Relaxed structures from a DFT study of S on N's site at the perfect basal screw dislocation in AlN (P63mc)

They can include metastable forms and reference structures, such as a clean host or a free molecule. Learned potentials proposed many of the starting structures, and made any amorphous part.

The defect in the dipole's cell (Al288N287S, charge -1), relaxed in r2SCAN:
576
Lattice="16.2484 -14.9327 1.5532 16.1962 14.9327 -1.5536 0 0 12.4276" pbc="T T T"
Al 10.131 7.749 -0.575
Al 20.952 7.719 -0.51
N 20.939 9.644 -0.478
N 20.836 4.799 -0.374
Al 11.94 5.278 -0.375
N 11.926 7.173 -0.426
N 17.318 7.19 -0.376
Al 15.526 7.772 -0.358
N 15.524 9.668 -0.359
Al 11.927 10.248 -0.434
Al 17.32 10.257 -0.362
Al 20.961 2.9 -0.292
N 15.53 4.697 -0.276
Al 17.325 5.293 -0.296
N 17.316 12.153 -0.295
Al 15.525 12.742 -0.264
N 11.923 2.19 -0.153
N 17.312 2.21 -0.107
Al 15.529 2.799 -0.12
N 15.561 -0.288 0.136
Al 17.35 0.314 0.129
N 25.592 2.268 0.143
Al 29.06 2.801 0.142
Al 11.957 0.287 0.165
N 3.774 2.192 0.181
N 17.358 -2.778 0.321
Al 15.568 -2.185 0.281
N 10.198 -0.312 0.349
N 11.97 -2.787 0.353
N 20.995 -0.227 0.354
Al 23.759 2.779 0.414
Al 10.176 -2.202 0.49
Al 20.994 -2.123 0.479
Al 7.442 2.779 0.522
Al 25.465 5.293 0.511
N 10.178 -5.246 0.595
N 7.438 4.675 0.594
Al 22.748 -4.709 0.697
N 22.75 -2.823 0.718
Al 23.634 7.708 0.78
Al 6.536 -4.698 0.895
N 6.522 -2.788 0.94
N 23.717 4.684 0.853
N 26.385 -5.29 0.965
Al 9.224 5.259 0.968
N 9.215 7.156 0.963
Al 26.378 -2.187 1.102
N 20.006 7.203 1.083
Al 12.831 7.765 1.134
N 12.831 9.659 1.124
Al 20.028 10.231 1.091
N 28.173 -2.788 1.211
Al 4.732 -2.215 1.158
N 9.176 2.181 1.244
N 12.841 4.686 1.204
Al 19.996 5.307 1.182
N 14.623 7.182 1.197
Al 18.221 7.776 1.171
N 18.221 9.672 1.181
Al 14.625 10.253 1.197
N 26.419 -0.29 1.284
Al 6.48 0.312 1.293
Al 22.705 0.76 1.259
N 18.202 4.711 1.277
Al 14.632 5.285 1.262
N 14.625 12.148 1.274
Al 18.226 12.73 1.265
N 4.72 -0.313 1.364
N 31.775 -0.293 1.433
Al 28.192 0.306 1.424
N 14.62 2.199 1.449
N 19.991 2.215 1.372
Al 12.835 2.791 1.385
Al 18.218 2.814 1.418
Al 1.119 0.296 1.454
N 14.657 -12.732 1.651
Al 18.242 -12.141 1.69
N 12.872 -0.298 1.733
N 18.216 -0.298 1.725
Al 14.651 0.3 1.669
N 28.155 2.201 1.688
N 18.258 -10.242 1.835
Al 14.672 -9.648 1.831
N 14.664 -2.782 1.846
Al 19.988 0.311 1.786
Al 4.682 2.796 1.777
Al 26.35 2.811 1.812
N 12.882 -10.235 1.87
Al 20.048 -9.65 1.935
N 14.669 -7.751 1.905
Al 18.255 -7.166 1.94
N 18.254 -5.276 1.94
Al 14.666 -4.676 1.916
Al 12.871 -2.194 1.882
Al 18.257 -2.195 1.874
Al 9.221 0.264 1.894
N 6.435 2.166 1.94
N 20.048 -7.76 2.036
Al 12.875 -7.156 1.963
N 12.875 -5.264 1.983
Al 20.05 -4.692 2.024
N 20.039 -2.81 1.983
N 26.39 4.694 2.033
N 9.264 -7.741 2.106
N 9.237 -2.782 2.087
Al 6.504 5.258 2.139
Al 9.244 -4.69 2.162
Al 23.669 -7.19 2.269
N 23.678 -5.294 2.264
Al 23.679 -2.248 2.3
N 23.741 -0.413 2.343
N 7.456 -5.293 2.418
Al 22.74 5.222 2.398
N 22.725 7.144 2.379
Al 25.475 -4.707 2.509
Al 7.454 -2.201 2.48
Al 10.131 7.746 2.534
N 25.477 -2.821 2.611
N 10.154 4.675 2.567
Al 20.939 7.757 2.598
N 20.942 9.66 2.632
N 3.819 -2.796 2.71
N 7.501 -0.304 2.699
N 20.934 4.671 2.716
Al 11.94 5.277 2.732
N 11.927 7.171 2.682
N 17.313 7.19 2.735
Al 15.523 7.772 2.75
N 15.525 9.667 2.749
Al 11.928 10.24 2.674
Al 17.323 10.253 2.744
Al 29.079 -2.197 2.794
Al 10.15 2.788 2.786
N 15.52 4.695 2.835
Al 17.311 5.294 2.817
N 17.319 12.15 2.812
Al 15.528 12.738 2.842
Al 25.422 0.278 2.858
Al 20.843 2.76 2.94
N 2.026 -0.301 2.98
N 29.095 -0.302 2.951
Al 3.808 0.299 2.966
Al 30.874 0.298 3.007
N 22.397 1.818 3
N 11.924 2.189 2.954
N 17.298 2.204 3.001
Al 15.518 2.797 2.985
N 17.344 -12.738 3.219
Al 15.555 -12.141 3.223
N 15.539 -0.294 3.248
Al 17.32 0.306 3.243
Al 11.956 0.288 3.27
N 3.775 2.191 3.287
Al 29.058 2.797 3.251
N 15.568 -10.244 3.37
Al 17.357 -9.651 3.396
N 17.349 -2.789 3.431
Al 15.559 -2.191 3.389
N 20.864 -0.417 3.41
N 25.385 2.179 3.362
N 20.957 -10.239 3.488
Al 11.972 -9.645 3.451
N 17.356 -7.758 3.483
N 11.964 -7.747 3.516
Al 15.563 -7.163 3.463
N 15.563 -5.27 3.472
Al 11.962 -4.686 3.541
Al 17.356 -4.681 3.485
N 11.965 -2.793 3.459
N 10.197 -0.31 3.453
Al 20.955 -7.178 3.61
N 20.955 -5.284 3.605
Al 20.917 -2.27 3.569
Al 10.175 -2.197 3.594
Al 7.443 2.779 3.63
Al 25.432 5.253 3.618
Al 10.158 -7.169 3.656
N 10.168 -5.268 3.7
Al 22.649 0.133 3.749
N 7.439 4.674 3.701
N 22.75 -7.777 3.794
Al 22.753 -4.709 3.799
N 22.728 -2.826 3.826
Al 23.642 7.755 3.899
Al 6.539 -4.69 3.994
N 6.524 -2.784 4.043
Al 23.601 2.717 4.001
N 23.644 4.627 3.953
N 26.385 -5.294 4.076
Al 9.225 5.259 4.076
N 9.215 7.156 4.072
Al 26.388 -2.205 4.206
N 20.016 7.18 4.17
Al 12.83 7.764 4.243
N 12.833 9.656 4.233
Al 20.027 10.246 4.199
N 28.18 -2.801 4.321
Al 4.733 -2.214 4.261
N 12.839 4.687 4.313
Al 20.018 5.283 4.261
N 14.622 7.181 4.305
Al 18.225 7.769 4.274
N 18.227 9.667 4.287
Al 14.626 10.252 4.304
N 26.414 -0.317 4.374
Al 6.481 0.314 4.399
N 9.177 2.182 4.351
N 18.213 4.706 4.375
Al 14.628 5.285 4.372
N 14.627 12.147 4.381
Al 18.226 12.734 4.371
N 4.721 -0.313 4.469
N 31.781 -0.296 4.538
Al 28.173 0.293 4.515
N 19.909 2.185 4.532
Al 12.832 2.792 4.494
Al 18.17 2.807 4.545
Al 1.122 0.296 4.559
N 14.616 2.2 4.56
N 14.655 -12.736 4.759
Al 18.244 -12.141 4.796
N 12.865 -0.3 4.841
N 18.202 -0.305 4.833
Al 14.641 0.299 4.78
N 28.146 2.196 4.786
N 18.26 -10.242 4.942
Al 14.668 -9.649 4.937
Al 19.979 0.298 4.861
Al 4.684 2.798 4.883
Al 26.354 2.794 4.913
N 12.88 -10.24 4.978
Al 20.049 -9.649 5.042
N 14.663 -7.753 5.012
Al 18.253 -7.168 5.048
N 18.25 -5.278 5.05
Al 14.662 -4.679 5.023
N 14.659 -2.785 4.955
Al 12.867 -2.195 4.987
Al 18.24 -2.198 4.986
Al 9.222 0.266 5.001
N 6.435 2.167 5.046
N 20.047 -7.758 5.146
Al 12.866 -7.162 5.064
N 12.87 -5.269 5.087
N 20.02 -2.817 5.131
N 26.377 4.688 5.131
N 9.24 -7.768 5.22
Al 20.045 -4.701 5.151
N 9.241 -2.775 5.191
Al 6.505 5.258 5.246
Al 9.25 -4.678 5.263
N 23.724 -0.368 5.273
Al 23.669 -7.188 5.377
N 23.678 -5.292 5.37
Al 23.677 -2.241 5.393
N 7.459 -5.27 5.523
Al 22.724 5.266 5.512
N 22.73 7.174 5.477
Al 25.473 -4.703 5.616
Al 7.455 -2.195 5.585
Al 10.129 7.752 5.642
N 25.469 -2.811 5.72
N 10.153 4.674 5.675
Al 20.935 7.763 5.699
N 20.939 9.665 5.734
N 3.819 -2.788 5.816
N 7.503 -0.301 5.805
N 22.639 2.158 5.769
N 20.928 4.707 5.814
Al 11.938 5.278 5.841
N 11.925 7.173 5.79
N 17.316 7.19 5.838
Al 11.929 10.242 5.78
Al 17.324 10.254 5.849
Al 29.083 -2.196 5.898
Al 25.439 0.266 5.93
Al 10.15 2.788 5.895
N 15.526 4.698 5.941
Al 17.32 5.296 5.92
Al 15.524 7.772 5.855
N 15.527 9.667 5.855
N 17.321 12.151 5.917
Al 15.529 12.739 5.948
N 29.097 -0.3 6.045
Al 20.894 2.801 5.988
N 2.028 -0.299 6.085
Al 3.81 0.302 6.072
Al 30.876 0.298 6.107
N 11.924 2.191 6.063
N 17.282 2.206 6.126
Al 15.508 2.8 6.102
N 17.347 -12.738 6.324
Al 15.56 -12.14 6.325
Al 17.314 0.31 6.349
Al 29.07 2.8 6.343
N 15.535 -0.294 6.356
Al 11.957 0.29 6.38
N 3.776 2.193 6.393
N 15.572 -10.242 6.473
Al 11.966 -9.645 6.549
Al 17.36 -9.648 6.503
N 17.341 -2.784 6.545
Al 15.553 -2.189 6.497
N 20.93 -0.296 6.469
N 25.418 2.19 6.462
N 20.957 -10.237 6.594
N 17.356 -7.755 6.592
N 11.96 -7.746 6.621
Al 15.563 -7.16 6.567
N 15.561 -5.267 6.578
Al 11.965 -4.681 6.645
Al 17.354 -4.677 6.594
N 11.967 -2.789 6.568
N 10.198 -0.305 6.562
Al 22.692 0.368 6.589
Al 20.959 -7.177 6.72
N 20.962 -5.285 6.718
Al 10.178 -2.191 6.701
Al 20.95 -2.198 6.665
Al 7.442 2.781 6.739
Al 25.466 5.309 6.721
Al 10.16 -7.159 6.752
N 10.17 -5.26 6.797
N 7.438 4.676 6.81
N 22.751 -7.779 6.901
Al 22.754 -4.694 6.898
N 22.734 -2.805 6.916
N 23.683 4.731 7.032
Al 23.652 7.791 7.001
Al 6.536 -4.673 7.101
N 6.522 -2.773 7.149
Al 23.684 2.851 7.064
N 26.384 -5.285 7.184
Al 9.224 5.26 7.183
N 9.214 7.157 7.178
Al 26.394 -2.195 7.309
N 20.013 7.197 7.269
Al 12.83 7.767 7.349
N 12.834 9.66 7.34
Al 20.023 10.254 7.305
N 28.182 -2.798 7.426
Al 4.731 -2.205 7.369
N 12.84 4.688 7.42
Al 20.018 5.303 7.368
N 14.623 7.183 7.411
Al 18.222 7.776 7.38
N 18.224 9.672 7.394
Al 14.627 10.254 7.41
N 26.425 -0.307 7.462
Al 6.482 0.316 7.507
N 9.176 2.183 7.46
N 18.222 4.712 7.479
Al 14.63 5.287 7.479
N 14.629 12.148 7.487
Al 18.224 12.737 7.478
N 4.72 -0.307 7.577
N 31.785 -0.295 7.64
Al 28.187 0.298 7.609
N 19.979 2.229 7.608
Al 12.832 2.793 7.605
Al 18.204 2.813 7.641
Al 1.125 0.299 7.664
N 14.615 2.201 7.674
N 14.662 -12.735 7.859
Al 18.247 -12.138 7.901
N 18.226 -0.289 7.922
Al 14.648 0.302 7.893
Al 19.989 0.343 7.946
N 28.177 2.2 7.882
N 18.261 -10.24 8.048
Al 14.674 -9.644 8.037
N 12.87 -0.296 7.951
Al 4.683 2.798 7.991
Al 26.405 2.824 7.988
N 12.888 -10.236 8.071
Al 20.05 -9.647 8.149
N 14.667 -7.748 8.117
Al 14.666 -4.673 8.13
N 14.663 -2.779 8.068
Al 12.87 -2.191 8.097
Al 18.252 -2.185 8.087
Al 9.222 0.265 8.111
Al 12.873 -7.152 8.164
Al 18.257 -7.159 8.154
N 12.874 -5.261 8.191
N 18.259 -5.264 8.156
N 20.042 -2.779 8.219
N 23.729 -0.297 8.227
N 6.435 2.168 8.154
N 26.422 4.717 8.208
N 20.048 -7.756 8.253
N 9.256 -7.726 8.323
Al 20.053 -4.675 8.25
N 9.242 -2.764 8.294
Al 9.255 -4.663 8.364
Al 6.504 5.264 8.353
Al 23.67 -7.185 8.479
N 23.68 -5.288 8.466
Al 23.673 -2.182 8.466
N 7.465 -5.244 8.623
Al 22.745 5.369 8.583
N 22.721 7.248 8.561
Al 25.469 -4.683 8.719
Al 7.454 -2.197 8.696
N 22.67 2.233 8.658
Al 10.13 7.754 8.744
N 25.46 -2.782 8.821
N 10.153 4.677 8.782
Al 20.925 7.788 8.804
N 20.931 9.682 8.84
N 3.818 -2.782 8.921
N 7.501 -0.301 8.915
N 20.952 4.762 8.924
Al 11.939 5.28 8.948
N 11.925 7.175 8.896
N 17.315 7.193 8.943
Al 11.928 10.25 8.885
Al 29.086 -2.194 9.002
Al 25.446 0.311 9.005
Al 10.149 2.79 9.003
N 15.527 4.697 9.044
Al 17.319 5.297 9.024
Al 15.524 7.775 8.963
N 15.525 9.67 8.963
Al 17.322 10.258 8.957
N 17.318 12.155 9.025
N 29.111 -0.298 9.14
Al 20.935 2.872 9.097
Al 15.526 12.742 9.057
N 2.025 -0.296 9.194
Al 3.808 0.301 9.181
Al 30.887 0.301 9.209
N 11.922 2.191 9.171
N 17.31 2.207 9.221
Al 15.527 2.798 9.205
N 17.351 -12.736 9.428
Al 15.567 -12.136 9.427
Al 22.604 0.497 9.414
Al 29.094 2.813 9.44
N 15.563 -0.287 9.464
N 20.923 -0.265 9.537
Al 11.957 0.289 9.488
Al 17.354 0.313 9.463
N 3.775 2.193 9.501
N 25.45 2.233 9.509
N 15.574 -10.237 9.577
Al 11.999 -9.624 9.646
Al 17.363 -9.644 9.609
Al 15.567 -2.184 9.606
N 20.958 -10.237 9.701
N 11.976 -7.729 9.723
N 17.36 -7.748 9.697
Al 15.568 -7.154 9.673
N 15.57 -5.26 9.685
Al 17.364 -4.665 9.702
N 11.971 -2.782 9.675
N 17.361 -2.77 9.653
N 10.198 -0.308 9.672
Al 20.955 -7.169 9.826
N 20.957 -5.273 9.821
Al 11.973 -4.67 9.752
Al 10.178 -2.196 9.812
Al 20.965 -2.169 9.764
Al 7.441 2.78 9.844
Al 25.535 5.387 9.789
Al 10.182 -7.119 9.852
N 10.178 -5.232 9.898
Al 23.737 3.015 9.949
N 7.438 4.677 9.915
N 22.75 -7.768 10.007
Al 22.749 -4.698 9.984
N 22.742 -2.805 9.992
N 23.792 4.884 9.996
Al 23.649 7.732 10.135
Al 6.539 -4.686 10.219
N 26.384 -5.282 10.282
N 6.523 -2.78 10.259
Al 9.223 5.264 10.288
N 9.212 7.164 10.282
Al 26.39 -2.172 10.412
N 20.004 7.218 10.371
N 12.831 9.662 10.446
Al 20.026 10.24 10.422
N 28.177 -2.788 10.531
Al 4.732 -2.213 10.479
N 12.842 4.687 10.526
Al 20.001 5.333 10.481
N 14.623 7.183 10.518
Al 12.831 7.768 10.456
Al 18.218 7.784 10.488
N 18.219 9.677 10.502
Al 14.624 10.256 10.518
N 26.449 -0.278 10.556
Al 6.48 0.312 10.615
N 9.174 2.182 10.566
N 18.214 4.709 10.576
Al 14.634 5.285 10.584
N 14.622 12.153 10.595
Al 18.225 12.733 10.587
N 4.719 -0.312 10.685
Al 28.217 0.311 10.698
N 20.001 2.212 10.688
Al 12.837 2.792 10.709
Al 18.227 2.807 10.743
N 31.777 -0.292 10.752
Al 1.12 0.298 10.775
N 14.622 2.202 10.774
N 14.676 -12.732 10.962
Al 18.244 -12.14 11.01
N 18.28 -0.277 11.044
Al 14.654 0.303 10.994
N 28.202 2.212 10.969
Al 26.444 2.875 11.042
Al 14.681 -9.639 11.146
N 12.875 -0.295 11.056
Al 20.09 0.343 11.122
Al 4.682 2.797 11.099
N 12.895 -10.224 11.179
N 18.259 -10.241 11.155
N 14.672 -7.744 11.223
Al 14.669 -4.671 11.237
N 14.666 -2.778 11.17
Al 12.873 -2.19 11.204
Al 18.275 -2.171 11.2
Al 9.22 0.264 11.218
Al 20.048 -9.649 11.254
Al 18.261 -7.153 11.261
Al 12.878 -7.147 11.276
N 12.876 -5.257 11.3
N 18.271 -5.256 11.263
N 20.075 -2.744 11.332
N 6.434 2.166 11.261
N 26.412 4.749 11.311
N 20.048 -7.759 11.356
N 9.294 -7.668 11.418
Al 20.066 -4.652 11.362
N 9.24 -2.778 11.405
S 23.595 -0.104 11.424
N 22.66 2.992 11.391
Al 9.25 -4.686 11.482
Al 6.504 5.261 11.458
Al 23.668 -7.175 11.586
N 23.676 -5.265 11.574
Al 23.661 -2.363 11.595
N 7.459 -5.273 11.743
Al 22.729 5.041 11.665
N 22.729 7.11 11.681
Al 25.484 -4.701 11.826
Al 7.455 -2.204 11.805
N 25.472 -2.799 11.923
N 10.153 4.677 11.886
N 3.818 -2.791 12.034
N 7.5 -0.305 12.022
Al 29.077 -2.187 12.112
Al 10.15 2.79 12.106
Al 25.659 0.423 12.169
N 2.024 -0.299 12.302
N 29.087 -0.287 12.263
Al 3.807 0.299 12.289
Al 30.873 0.303 12.325
N 17.346 -12.737 12.539
Al 15.56 -12.138 12.542
N 15.571 -10.239 12.688
Al 17.36 -9.647 12.715
N 20.957 -10.237 12.808
Al 11.999 -9.618 12.765
N 17.359 -7.752 12.8
N 11.983 -7.727 12.836
Al 15.566 -7.158 12.783
N 15.568 -5.264 12.792
Al 17.361 -4.671 12.805
Al 20.955 -7.179 12.928
N 20.962 -5.29 12.921
Al 11.97 -4.677 12.863
Al 10.181 -7.14 12.979
N 22.753 -7.772 13.111
